| Crystal | Symmetry | Case | Method | Surface energy σ [J/m2] |
|---|---|---|---|---|
| AcTe3 | P21/m | (102) surface | r2SCAN+rVV10 | 0.36 |